Computed values

Within r2SCAN, substitutional Al on the Ru sublattice at the Σ7 (321)/[-111] STGB in CsCl-type RuAl (antisite areal density 1/1.00 nm⁻²) (remark: not checked against measurements; the host has moments that may be an artifact) is found to have a Rice-Wang embrittlement energy per antisite atom, negative if embrittling, antisite atom at the most stable site of either fracture surface of -1.05 eV, an areal change in work of separation, antisite atom at its most stable site on either fracture surface of -0.17 J/m² and an E$_{seg}$,FS (antisite, bulk RuAl substitutional site to most stable site on either fracture surface, negative if bound) of -1.65 eV.
Within r2SCAN, Sc substituting for Al at the Σ5 (310)[001] symmetric tilt grain boundary in L12 Al3Sc (one antisite atom per 1.06 nm²) (remark: not checked against measurements) is found to have a Rice-Wang embrittlement energy per antisite atom, negative if embrittling, antisite atom at the most stable site of either fracture surface of 0.16 eV, an areal change in work of separation, antisite atom at its most stable site on either fracture surface of 0.02 J/m² and an E$_{seg}$,FS (antisite, bulk Al$_{3}$Sc substitutional site to most stable site on either fracture surface, negative if bound) of -1.12 eV.
Ti substituting for Si at the metastable form of the coincidence interface of C54 TiSi2(001) with N-terminated wurtzite AlN(000-1) (area per antisite 0.79 nm², commensurate at 4:9 surface cells, twist angle of 0.1°, in-plane strains of 2.5% and 1.9% in AlN, lattice axes labelled a < b < c) was studied in RPBE (remark: the same calculation in r2SCAN missed its lab check; an idealized interface, with no sites tried inside the AlN; the clean interface may be only metastable; the fracture surfaces are metastable; the conductor would break within itself first), where its change in work of separation per antisite atom from the Rice–Wang model, antisite on the TiSi$_{2}$ fracture surface, negative for embrittlement equals 0.42 eV.
Within PBEsol, Al substituting for Ni at the coincidence interface of NiAl(110) with bcc Ta(110) (0.70 nm² per antisite atom, 2:3 coincidence of surface unit cells, 0° in-plane rotation, strain in Ta of 0.1% and 0.1%) (remark: the same calculation in r2SCAN missed its lab check; an idealized interface, with no sites tried inside the Ta; the conductor would break within itself first) is found to have a Rice–Wang change in W$_{sep}$ per antisite atom for the antisite on the Ta-side fracture surface (negative if embrittling) of -0.05 eV.